## CoSi2 in Fm-3m, cleavage through a sheet of In on Si sites in the (111) plane, fluorite-type structure, 2.05 In per nm² or 1 per 4 primitive cells of the plane, neutral cell, cut between atomic planes 1.53 Å apart, with Si outermost on both sides
RPBE on rescaled r²SCAN geometries results
remark: not checked against measurements
change in work of separation per In solute atom vs. the undoped crystal, without surface relaxation: -1.00 eV
maximum traction under rigid separation (estimated at the r2SCAN peak-traction opening): 21.7 GPa
relative shift of the maximum traction from the pure-crystal value, estimated at the opening of maximum traction in r2SCAN: -13.6 %